Simulation summary

According to r2SCAN, BaSc2Pt9 [R-3m] has an electronic density of states at the Fermi level N(EF) of 0.79 per eV per atom.